{"formula": "the reaction Ru(cymene)(tmm)* → Ru(tmm)* + cymene* on Ru(0001)", "case": "cymene: p-cymene, tmm: trimethylenemethane", "xc": "r2SCAN+rVV10//rev-vdW-DF2", "remark": "the same calculation in rev-vdW-DF2 missed its lab check; DFT didn't follow the whole path; the saddle is mainly another motion than the bond's breaking", "intrinsic activation energy of the surface step, from the adsorbed reactant [eV]": 0.87, "transition-state energy relative to the gas-phase reactant [eV]": -1.41}
{"formula": "the reaction CH2NH* → CH2N* + H* on Mo(110)", "xc": "optB88-vdW//rev-vdW-DF2", "remark": "the same calculation in rev-vdW-DF2 missed its lab check", "intrinsic activation energy of the surface step, from the adsorbed reactant [eV]": 0.97, "transition-state energy relative to the gas-phase reactant [eV]": -1.59}
{"formula": "the reaction cyclo[C(CH2CH3)CH2CH2CHCH]* → EtCpH* + H* on Ni/Si-terminated NiSi(010) (axes b < a < c)", "case": "EtCpH: 1-ethylcyclopentadiene", "xc": "optB88-vdW//rev-vdW-DF2", "remark": "the same calculation in rev-vdW-DF2 missed its lab check", "intrinsic activation energy of the surface step, from the adsorbed reactant [eV]": 0.57}
{"formula": "decomposition of surface-bound (CH3)3CNH2 to surface-bound CH3C(CH2)(CH3)NH2 and H on Rh(111) with 7.9 coadsorbed NH per nm²", "case": "supercell area of 1.01 nm²", "xc": "rev-vdW-DF2", "remark": "this method missed its lab check on clean surfaces' barriers; the layer rearranges into a higher form than its reference, and a lower one may exist", "intrinsic activation energy of the surface step, from the adsorbed reactant [eV]": 1.61, "transition-state energy relative to the gas-phase reactant [eV]": 1.06}
{"formula": "bond scission of adsorbed SiHF that gives SiH* and F* on iridium (111)", "xc": "optB88-vdW//rev-vdW-DF2", "remark": "the same calculation in rev-vdW-DF2 missed its lab check", "intrinsic activation energy of the surface step, from the adsorbed reactant [eV]": 1.18}
{"formula": "elementary step SiHI3* + * → SiI3* + H* on tetragonal MoSi2(112) with Si termination", "xc": "rev-vdW-DF2", "remark": "this method missed its lab check; a pose with a barely broken bond is lower; further bonds break past the saddle", "intrinsic activation energy of the surface step, from the adsorbed reactant [eV]": 0.20}